Q: What does transition-state theory on HSE06-D3(BJ)//r²SCAN+rVV10 with a CCSD(T) cluster correction give for the reaction O-H* + InMe3 → O-InMe2* + CH4 (first ligand exchange) on α-cristobalite SiO2(101) with 2.4 OSiMe3 and 2.4 OH per nm² (1.63 nm² cell) (remark: r2SCAN+rVV10 missed its lab check on barriers)?
A: The log10 of the rate constant of crossing the barrier in s⁻¹ (from the adsorbed state, 300 °C) is 5.3 and the log10 of the rate constant of crossing the barrier in s⁻¹ (from the adsorbed state, 400 °C) is 6.3.